DFT-r2SCAN run on Ti3CaO7 [Pnma] finished: mean on site force constant (Ca) = 122 N/m, mean on site force constant (Ti) = 508 N/m, mean on site force constant (O) = 236 N/m
DFT-r2SCAN run on BeZn3O4 [Pmn21] finished: mean on site force constant (Zn) = 185 N/m, mean on site force constant (Be) = 226 N/m, mean on site force constant (O) = 232 N/m
r2SCAN+rVV10 run on InSbSe [Pm] finished: mean on site force constant (In) = 126 N/m, mean on site force constant (Sb) = 111 N/m, mean on site force constant (Se) = 110 N/m
r2SCAN+rVV10 run on BiAgCaSr [F-43m] finished: mean on site force constant (Sr) = 62 N/m, mean on site force constant (Ca) = 45 N/m, mean on site force constant (Ag) = 18 N/m, mean on site force constant (Bi) = 64 N/m
DFT-r2SCAN run on mullite-type Al5O9B finished: mean on site force constant (Al) = 398 N/m, mean on site force constant (B) = 661 N/m, mean on site force constant (O) = 348 N/m
DFT-r2SCAN run on spinel Sc2MgSe4 finished: mean on site force constant (Mg) = 88 N/m, mean on site force constant (Sc) = 116 N/m, mean on site force constant (Se) = 106 N/m
r2SCAN+rVV10 run on defect chalcopyrite In2ZnTe4 finished: mean on site force constant (Zn) = 80 N/m, mean on site force constant (In) = 116 N/m, mean on site force constant (Te) = 102 N/m
r2SCAN+rVV10 run on SnBiAgS3 [P21/m] finished: mean on site force constant (Ag) = 55 N/m, mean on site force constant (Bi) = 100 N/m, mean on site force constant (Sn) = 44 N/m, mean on site force constant (S) = 73 N/m